Calculated properties

PBEsol gives Cu6TaVSe8 (P-4m2) (+2% biaxial strain in the (001) plane, other dimensions held) a hole effective mass (harmonic mean over directions) of 0.599 m_0, a strain energy E<sub>s</sub> of 4.784 meV/atom and an average in-plane stress (tensile positive) of 1.852 GPa. mBJ gives KLiTaNbO6 (R3) (remark: doubtful) a hole effective mass (harmonic mean over directions) of 2.501 m_0. PBEsol predicts that Sc2In3AlN6 (Pmm2) (at 8 GPa) has a hole effective mass (harmonic mean over directions) of 0.476 m_0. PBE gives orthorhombic NaAuSe (Cmme, no. 67) a hole effective mass (harmonic mean over directions) of 0.999 m_0. PBEsol predicts that Pb2SnTiO6 (P4mm) has a hole effective mass (harmonic mean over directions) of 0.662 m_0. PBEsol predicts that tetragonal BaPbSn<sub>2</sub>O<sub>6</sub> (P4/mmm, no. 123) (+3.6% shear strain between [100] and [001]) (remark: doubtful) has a hole effective mass (harmonic mean over directions) of 1.173 m_0. LDA predicts that trigonal MgCd<sub>2</sub>Zn<sub>3</sub>Se<sub>6</sub> (P31m, no. 157) (+2.4% uniaxial strain along [1-100], other dimensions held) has a hole effective mass (harmonic mean over directions) of 0.251 m_0, a strain energy E<sub>s</sub> of 3.676 meV/atom and a uniaxial stress (tension positive) of 2.018 GPa. PBE predicts that rhombohedral Na<sub>2</sub>MgC<sub>2</sub>O<sub>6</sub> (R-3, no. 148) (at 7.5 GPa) (remark: doubtful) has a hole effective mass (harmonic mean over directions) of 5.975 m_0. PBE predicts that SrAl2HfO6 (P4/mmm) (at 1.5 GPa) (remark: doubtful) has a hole effective mass (harmonic mean over directions) of 0.858 m_0. PBE gives orthorhombic Ca<sub>2</sub>LaTaO<sub>6</sub> (Pmm2, no. 25) (remark: doubtful) a hole effective mass (harmonic mean over directions) of 3.018 m_0. PBEsol+U gives monoclinic KBiTi<sub>2</sub>O<sub>6</sub> (C2/m, no. 12) a hole effective mass (harmonic mean over directions) of 0.710 m_0. LDA gives W4Se5Te3 (P3m1) (-1.5% uniaxial strain along [1-100], other dimensions held) (remark: doubtful) a hole effective mass (harmonic mean over directions) of 1.060 m_0.